## AuZn<sub>5</sub>(10-10) [P-62m], thickness t = 12.4 Å
HSE06 results
calculated E<sub>g</sub>: 0.00 eV

## MgAgCu<sub>2</sub>, (100) film, approximately 10 Å in thickness, {110}-oriented in the parent tetragonal frame, indium in place of the outermost silver
HSE06 results
calculated E<sub>g</sub>: 0.00 eV

## Mg4GaSn, (101) film, about 11 Å thick ({111} on the underlying cubic axes)
HSE06 results
calculated E<sub>g</sub>: 0.00 eV

## Cu<sub>2</sub>In(001) [Cmcm], thickness t = 10.7 Å
BEEF-vdW results
calculated E<sub>g</sub>: 0.00 eV

## MgPbSe2 [C2/m], (100) surface, 4.0 Å film
HSE12 results
calculated E<sub>g</sub>: 3.12 eV

## S [C2/c]
revM11 results
calculated E<sub>g</sub>: 7.44 eV
measured: S (native sulfur, Fddd): band gap = 2.6 eV (approximate)

## LiBaGaP<sub>2</sub>(100) [C2/m], thickness t = 16.2 Å
HSE12 results
calculated E<sub>g</sub>: 1.40 eV

## Sc<sub>2</sub>Mn<sub>3</sub>Zn<sub>2</sub>Cd<sub>2</sub> [Fmm2]
HSE06 results
calculated E<sub>g</sub>: 0.00 eV

## Ir<sub>2</sub>PtNiAl<sub>4</sub>(110) [P4mm], thickness t = 4.2 Å
HSE06 results
calculated E<sub>g</sub>: 0.00 eV

## V<sub>7</sub>WMo<sub>4</sub>Pd<sub>4</sub> [I4mm]
r²SCAN results
calculated E<sub>g</sub>: 0.00 eV

## Hf<sub>2</sub>NiCu<sub>3</sub>Al<sub>2</sub>(11-20) [P3m1], thickness t = 4.1 Å
PBEsol results
calculated E<sub>g</sub>: 0.00 eV

## CdMg<sub>5</sub>Te<sub>6</sub> [Cm]
HSE06@PBE results
calculated E<sub>g</sub>: 2.76 eV

## Mg<sub>2</sub>MnCl<sub>6</sub> [C2/m], sheet, thickness of 2 layers
vdW-DF-C09 results
calculated E<sub>g</sub>: 1.84 eV

## Mg<sub>3</sub>Zn<sub>5</sub>CdSe<sub>9</sub> [P31m]
HSE06@PBE results
calculated E<sub>g</sub>: 2.37 eV

## La2AgCu, (110) film, about 8 Å thick, with Au for the outermost Ag
PBEsol results
calculated E<sub>g</sub>: 0.00 eV

## LaIrZn [P-62m]
optB88-vdW results
calculated E<sub>g</sub>: 0.00 eV